Simulation summary

* monoclinic Ac2TcO6 [P21/c, No. 14]: r²SCAN formation energy per atom -2.8 eV per atom
* orthorhombic LaZnSi [Pmmm, No. 47]: r²SCAN ε′(633 nm) 5.3, ε2 at 633 nm 15